- TaC (space group P63/mmc, hexagonal): r²SCAN, intrinsic part, bands filled at 300 K r2SCAN spin Hall conductivity with spin polarization parallel to the spin current 138 ħ/e S/cm, σ_SH (r2SCAN) -647 ħ/e S/cm
- Ta4CoSi (space group P4/mbm): r²SCAN, intrinsic part, bands filled at 300 K r2SCAN spin Hall conductivity with spin polarization parallel to the spin current 203 ħ/e S/cm, σ_SH (r2SCAN) -427 ħ/e S/cm
- Ru2Ir3Be (space group P4/mmm): r²SCAN, intrinsic part, bands filled at 300 K r2SCAN spin Hall conductivity with spin polarization parallel to the spin current 67 ħ/e S/cm, σ_SH (r2SCAN) 543 ħ/e S/cm
- HfTaW3C2 (space group I4mm): r²SCAN, intrinsic part, bands filled at 300 K r2SCAN spin Hall conductivity with spin polarization parallel to the spin current 163 ħ/e S/cm, σ_SH (r2SCAN) -402 ħ/e S/cm
- AlB2-type TaB2 (space group P6/mmm, hexagonal): r²SCAN, intrinsic part, bands filled at 300 K r2SCAN spin Hall conductivity with spin polarization parallel to the spin current 304 ħ/e S/cm, σ_SH (r2SCAN) -556 ħ/e S/cm
- ReW3TaHf (space group R3m, rhombohedral): r²SCAN, intrinsic part, bands filled at 300 K r2SCAN spin Hall conductivity with spin polarization parallel to the spin current 197 ħ/e S/cm, σ_SH (r2SCAN) -1006 ħ/e S/cm
- Ta5Ti10C12 (space group P31m, trigonal): r²SCAN, intrinsic part, bands filled at 300 K (remark: two meshes differ by 59) r2SCAN spin Hall conductivity with spin polarization parallel to the spin current 50 ħ/e S/cm
- InBi3 (space group P-3m1): r²SCAN, intrinsic part, bands filled at 300 K r2SCAN spin Hall conductivity with spin polarization parallel to the spin current 468 ħ/e S/cm, σ_SH (r2SCAN) 551 ħ/e S/cm
- PbTl3Li4 (space group I4/mmm, tetragonal): r²SCAN, intrinsic part, bands filled at 300 K r2SCAN spin Hall conductivity with spin polarization parallel to the spin current 21 ħ/e S/cm, σ_SH (r2SCAN) 263 ħ/e S/cm
- Bi3O3S (space group R-3, rhombohedral): r²SCAN, intrinsic part, bands filled at 300 K r2SCAN spin Hall conductivity with spin polarization parallel to the spin current 328 ħ/e S/cm, σ_SH (r2SCAN) 54 ħ/e S/cm